Calculated properties

SnS2, ultrathin sheet, bilayer, parallel stacking, S over Sn
functional: PBE+D3(BJ)
lattice constant a: 3.659 angstrom
mean nearest-neighbour (NN) spacing: 2.579 angstrom
distance between the outermost atomic planes: 8.905 angstrom
center-to-center interlayer distance: 5.943 angstrom

WSSe, ultrathin sheet, parallel-stacked bilayer with S in the hollow position
functional: PBE+D3(BJ)
lattice constant a: 3.218 angstrom
mean nearest-neighbour (NN) spacing: 2.454 angstrom
distance between the outermost atomic planes: 9.524 angstrom
center-to-center interlayer distance: 6.262 angstrom

SnSe2, sheet, two layers, parallel, Se over a deeper Se
functional: r2SCAN+D3(BJ)
lattice constant a: 3.823 angstrom
mean nearest-neighbour (NN) spacing: 2.712 angstrom
distance between the outermost atomic planes: 9.395 angstrom
center-to-center interlayer distance: 6.243 angstrom

Mo4SeTe7 in No. 6
functional: rev-vdW-DF2
lattice constant a: 6.067 angstrom
b: 3.505 angstrom
c: 13.98 angstrom
density ρ: 7.574 g/cc
mean nearest-neighbour (NN) spacing: 2.684 angstrom
interaxial angle β in the conventional cell: 90.04 °

Zr2SeTe3 in No. 156
functional: PBE+D3(BJ)
lattice constant a: 3.832 angstrom
c: 12.90 angstrom
density ρ: 6.521 g/cc
mean nearest-neighbour (NN) spacing: 2.820 angstrom
Zr–neighbour distance averaged over the 6 closest atoms: 2.838 angstrom

vacancy-ordered double perovskite SnCs2Cl6 in No. 225
functional: r2SCAN
lattice constant a: 10.46 angstrom
density ρ: 3.469 g/cc
mean nearest-neighbour (NN) spacing: 2.731 angstrom
mean nearest-neighbour distance of Cl: 2.454 angstrom
measured: a = 10.35 Å (K2PtCl6 type)

CoO2, ultrathin sheet, bilayer, 0° twist, O atop O
functional: PBE+D3(BJ)
lattice constant a: 2.805 angstrom
mean nearest-neighbour (NN) spacing: 1.871 angstrom
distance between the outermost atomic planes: 6.618 angstrom
center-to-center interlayer distance: 4.742 angstrom

Zr3CN in No. 148
functional: PBEsol
lattice constant a: 5.656 angstrom
c: 15.81 angstrom
density ρ: 6.820 g/cc
mean nearest-neighbour (NN) spacing: 2.268 angstrom
Zr–neighbour distance averaged over the 4 closest atoms: 2.291 angstrom

GeSb2S4, sheet, two layers, parallel, S over Sb
functional: rev-vdW-DF2
lattice constant a: 3.847 angstrom
mean nearest-neighbour (NN) spacing: 2.657 angstrom
distance between the outermost atomic planes: 23.01 angstrom
center-to-center interlayer distance: 12.97 angstrom

Pb4SSeTe2 in No. 6
functional: PBE
lattice constant a: 4.616 angstrom
b: 4.491 angstrom
c: 12.65 angstrom
density ρ: 7.569 g/cc
mean nearest-neighbour (NN) spacing: 3.021 angstrom
interaxial angle β in the conventional cell: 90.34 °

ZrGeSi in Fdd2
functional: PBE
lattice constant a: 5.195 angstrom
b: 9.110 angstrom
c: 8.833 angstrom
density ρ: 6.099 g/cc
mean nearest-neighbour (NN) spacing: 2.706 angstrom
Zr–neighbour distance averaged over the 14 closest atoms: 3.037 angstrom

CuAu-ordered Ga2PAs in P-4m2
functional: PBEsol
lattice constant a: 3.922 angstrom
c: 5.548 angstrom
density ρ: 4.774 g/cc
mean nearest-neighbour (NN) spacing: 2.388 angstrom
Ga–neighbour distance averaged over the 4 closest atoms: 2.402 angstrom

Nb2Ta2Si3Ge in No. 6
functional: PBEsol
lattice constant a: 4.917 angstrom
b: 3.229 angstrom
c: 8.003 angstrom
density ρ: 9.208 g/cc
mean nearest-neighbour (NN) spacing: 2.648 angstrom
interaxial angle β in the conventional cell: 90.01 °

BiSbSe3, sheet, two layers, turned 180°, Se over Se
functional: PBE+D3(BJ)
lattice constant a: 4.062 angstrom
mean nearest-neighbour (NN) spacing: 2.859 angstrom
distance between the outermost atomic planes: 17.46 angstrom
center-to-center interlayer distance: 10.49 angstrom

InBSb2 in P-4m2
functional: PBE
lattice constant a: 4.110 angstrom
c: 6.267 angstrom
density ρ: 5.790 g/cc
mean nearest-neighbour (NN) spacing: 2.498 angstrom
In–neighbour distance averaged over the 4 closest atoms: 2.797 angstrom

GeSb2Se4, ultrathin sheet, bilayer, 180° twist, Se on top of Sb
functional: rev-vdW-DF2
lattice constant a: 3.998 angstrom
mean nearest-neighbour (NN) spacing: 2.787 angstrom
distance between the outermost atomic planes: 23.76 angstrom
center-to-center interlayer distance: 13.26 angstrom

HfSeTe, ultrathin sheet, bilayer, parallel stacking, Te over Hf
functional: PBE+D3(BJ)
lattice constant a: 3.807 angstrom
mean nearest-neighbour (NN) spacing: 2.736 angstrom
distance between the outermost atomic planes: 9.932 angstrom
center-to-center interlayer distance: 6.561 angstrom

Al3InAs4 in No. 38
functional: r2SCAN
lattice constant a: 4.088 angstrom
b: 8.179 angstrom
c: 11.56 angstrom
density ρ: 4.258 g/cc
mean nearest-neighbour (NN) spacing: 2.475 angstrom
As–neighbour distance averaged over the 4 closest atoms: 2.505 angstrom

ZnHgSiSe4 in No. 82
functional: PBEsol
lattice constant a: 5.435 angstrom
c: 11.50 angstrom
density ρ: 5.964 g/cc
mean nearest-neighbour (NN) spacing: 2.379 angstrom
Se–neighbour distance averaged over the 3 closest atoms: 2.479 angstrom

SnTe2, ultrathin sheet, bilayer, one layer rotated by 180°, Te directly above Te
functional: PBE+D3(BJ)
lattice constant a: 4.049 angstrom
mean nearest-neighbour (NN) spacing: 2.955 angstrom
distance between the outermost atomic planes: 11.03 angstrom
center-to-center interlayer distance: 7.412 angstrom

AuTh in No. 63
functional: PBEsol
lattice constant a: 3.795 angstrom
b: 11.70 angstrom
c: 4.528 angstrom
density ρ: 14.18 g/cc
mean nearest-neighbour (NN) spacing: 2.975 angstrom
Th–neighbour distance averaged over the 7 closest atoms: 3.144 angstrom

InS, ultrathin sheet
functional: PBE+D3(BJ)
lattice constant a: 3.871 angstrom
mean nearest-neighbour (NN) spacing: 2.535 angstrom
distance between the outermost atomic planes: 5.193 angstrom

In2SeS, ultrathin sheet, bilayer, 180° twist, Se on top of S
functional: PBE+D3(BJ)
lattice constant a: 3.945 angstrom
mean nearest-neighbour (NN) spacing: 2.598 angstrom
distance between the outermost atomic planes: 14.23 angstrom
center-to-center interlayer distance: 8.938 angstrom

Bi2SeTe2, ultrathin sheet
functional: rev-vdW-DF2
lattice constant a: 4.307 angstrom
mean nearest-neighbour (NN) spacing: 3.033 angstrom
distance between the outermost atomic planes: 7.470 angstrom